## monoclinic GaVO4 in No. 13
PET-OMAD-S (machine-learned potential) results
remark: without LO-TO splitting
highest Γ-point phonon frequency: 807 cm-1